Simulation summary

Q: What does r2SCAN give for Sr3Ti2O7 (space group No. 44) (fixed Ca3Ti2O7 cell)?
A: The mean electron effective mass is 0.61 electron masses.

Q: What does PBEsol give for CsKTeSe (space group P3m1) (+2.4% uniaxial strain along [11-20])?
A: The mean electron effective mass is 0.28 electron masses.

Task: estimate the HSE06+D3(BJ) result for C6H12N2S4 (space group P-1) (at 4 GPa).
Answer: mean electron effective mass 0.46 electron masses

Task: estimate the LDA (VWN) result for LiNbIrIn (space group F-43m).
Answer: mean electron effective mass 0.31 electron masses

Task: estimate the LDA result for SnSi5C6 (space group No. 146) (ε_[0001] = -3%, uniaxial).
Answer: mean electron effective mass 0.33 electron masses

Q: What does PBEsol give for Lu3BiO6 (space group R-3)?
A: The mean electron effective mass is 2.22 electron masses.

Q: What does r2SCAN+rVV10 give for Li2SrPH (space group No. 63)?
A: The mean electron effective mass is 0.83 electron masses.

Q: What does r2SCAN+D3(BJ) give for SrHOCl (space group No. 186)?
A: The mean electron effective mass is 0.42 electron masses.